Task: estimate the r2SCAN result for LaIrGa4 [Cmcm].
Answer: ħω_p (intraband, unscreened) 4.36 eV, lowest unscreened intraband plasma energy over electric-field directions 3.02 eV, ħω of the lowest plasmon 14.31 eV, LSPR quality factor −ε′/ε″ (λ = 633 nm) 0.26, solar absorptance α_s (opaque) 37 % and visible transmittance T_vis at a film thickness of 10 nm 22 %

Q: What does r2SCAN give for MgZr2Ga2 [P4/mbm]?
A: The ħω_p (intraband, unscreened) is 2.01 eV, the lowest unscreened intraband plasma energy over electric-field directions is 1.94 eV, the ħω of the lowest plasmon is 15.20 eV, the LSPR quality factor −ε′/ε″ (λ = 633 nm) is 0.12, the solar absorptance α_s (opaque) is 45 % and the visible transmittance T_vis at a film thickness of 10 nm is 26 %.

Q: What does r2SCAN give for SrCu₄Sn₁₂ [#204]?
A: The ħω_p (intraband, unscreened) is 4.03 eV, the ħω of the lowest plasmon is 13.61 eV, the LSPR quality factor −ε′/ε″ (λ = 633 nm) is 0.87, the solar absorptance α_s (opaque) is 25 %, the visible transmittance T_vis at a film thickness of 10 nm is 16 % and the average interband contribution to Im(ε) in the 800–2500 nm range is 73.

Q: What does r2SCAN give for W3Mo [P4/mmm]?
A: The ħω_p (intraband, unscreened) is 7.44 eV, the ħω of the lowest plasmon is 15.70 eV, the solar absorptance α_s (opaque) is 37 %, the visible transmittance T_vis at a film thickness of 10 nm is 17 %, the hyperbolic window width is 0.00 eV and the average interband contribution to Im(ε) in the 800–2500 nm range is 24.

Task: estimate the r2SCAN result for Y4CO2N [I4/mmm].
Answer: ħω_p (intraband, unscreened) 4.10 eV, lowest unscreened intraband plasma energy over electric-field directions 3.96 eV, ħω of the lowest plasmon 12.76 eV, solar absorptance α_s (opaque) 61 %, visible transmittance T_vis at a film thickness of 10 nm 57 % and hyperbolic window width 0.00 eV

Task: estimate the r2SCAN+rVV10 result for AgAu2SiTe4 [I-42m].
Answer: ħω_p (intraband, unscreened) 2.88 eV, lowest unscreened intraband plasma energy over electric-field directions 2.74 eV, ħω of the lowest plasmon 13.00 eV, solar absorptance α_s (opaque) 66 %, visible transmittance T_vis at a film thickness of 10 nm 54 % and hyperbolic window width 0.00 eV

Task: estimate the r2SCAN result for MgZrNiZn [#216].
Answer: ħω_p (intraband, unscreened) 3.31 eV, ħω of the lowest plasmon 13.61 eV, solar absorptance α_s (opaque) 44 %, visible transmittance T_vis at a film thickness of 10 nm 28 % and average interband contribution to Im(ε) in the 800–2500 nm range 41

Task: estimate the r2SCAN result for Sc₂TiAuO [#123].
Answer: ħω_p (intraband, unscreened) 2.32 eV, lowest unscreened intraband plasma energy over electric-field directions 1.98 eV, ħω of the lowest plasmon 8.86 eV, solar absorptance α_s (opaque) 48 %, visible transmittance T_vis at a film thickness of 10 nm 25 % and hyperbolic window width 0.00 eV

Task: estimate the r2SCAN result for Rh₄Zn₂AlSn [#123].
Answer: ħω_p (intraband, unscreened) 4.81 eV, ħω of the lowest plasmon 18.88 eV, solar absorptance α_s (opaque) 46 %, visible transmittance T_vis at a film thickness of 10 nm 24 %, hyperbolic window width 0.00 eV and average interband contribution to Im(ε) in the 800–2500 nm range 19

Task: estimate the r2SCAN result for LaAu₈Al₄ [#139].
Answer: ħω_p (intraband, unscreened) 4.96 eV, lowest unscreened intraband plasma energy over electric-field directions 4.56 eV, ħω of the lowest plasmon 13.24 eV, LSPR quality factor −ε′/ε″ (λ = 633 nm) 0.74, solar absorptance α_s (opaque) 31 % and visible transmittance T_vis at a film thickness of 10 nm 27 %

Q: What does r2SCAN give for Y₂IrPd [#123]?
A: The ħω_p (intraband, unscreened) is 5.46 eV, the lowest unscreened intraband plasma energy over electric-field directions is 4.90 eV, the ħω of the lowest plasmon is 10.96 eV, the LSPR quality factor −ε′/ε″ (λ = 633 nm) is 0.59, the solar absorptance α_s (opaque) is 40 % and the visible transmittance T_vis at a film thickness of 10 nm is 45 %.

Task: estimate the r2SCAN result for V₅FeIr₄ [#123].
Answer: ħω_p (intraband, unscreened) 5.16 eV, lowest unscreened intraband plasma energy over electric-field directions 3.11 eV, ħω of the lowest plasmon 12.61 eV, solar absorptance α_s (opaque) 37 %, visible transmittance T_vis at a film thickness of 10 nm 13 % and hyperbolic window width 0.00 eV